Simulation summary

| Crystal | Case | Method | Remark | Energy cost of removing a neutral bromine atom with all atomic positions fixed [eV] |
|---|---|---|---|---|
| clean Si(100)-p(2×2) buckled-dimer surface after addition of 3.4 HBr per nm² | recoil ejection of Br from the surface, primary knock-on atom Br in the topmost position, 1 Br–Si bond to the slab, directed along the normal toward vacuum, 1.18 nm² cell, 0 K | RPBE on r2SCAN geometries | the same calculation in r2SCAN missed its lab check on differences between elements' cohesive energies | 3.33 |